Simulation summary

Y3PdAl5 [P31m] was studied in vdW-DF2, where its density of states within about 0.4 eV of the Fermi level equals 0.360 states/eV per atom.

Within PBEsol, Sc substituting for Hf in HfPd6Al [P4/mmm] (1 in 4) is found to have a density of states within about 0.4 eV of the Fermi level of 0.534 states/eV per atom.

Within r2SCAN, the As_Nb defect in cubic perovskite BaNbO₃ [Pm3̄m, no. 221] (1 in every 7 substituted) is found to have a density of states within about 0.4 eV of the Fermi level of 0.208 states/eV per atom.

Within r2SCAN, Sc3Se [Cmcm] is found to have a density of states within about 0.4 eV of the Fermi level of 0.928 states/eV per atom, a shear modulus (Hill average) of 43.63 GPa, a Young's modulus (Hill average) of 109.0 GPa, a Poisson's ratio (Hill average) of 0.249, a longitudinal speed of sound in a polycrystal of 5.598 km/s and a transverse speed of sound in a polycrystal of 3.235 km/s.

Within HSE06, the Zn_Fe defect in iron dinitride [Pnnm, no. 58] (1 in every 8 substituted) is found to have a density of states within about 0.4 eV of the Fermi level of 0.131 states/eV per atom.

Within r2SCAN, the neutral Cᵢ defect in Ti₈AlC₄ [C2/m, no. 12] (26 atoms/cell) is found to have a density of states within about 0.4 eV of the Fermi level of 0.506 states/eV per atom.

The neutral Vac_Nb defect in TiNbWN₃ [P6̄, no. 174] (36 atoms/cell) was studied in PBEsol, where its density of states within about 0.4 eV of the Fermi level equals 0.217 states/eV per atom.

The neutral Hf_Pd defect (site 1 of 4) in HfPd₉Sn₂ [P4/mmm, no. 123] (24 atoms/cell) was studied in HSE06, where its density of states within about 0.4 eV of the Fermi level equals 0.346 states/eV per atom.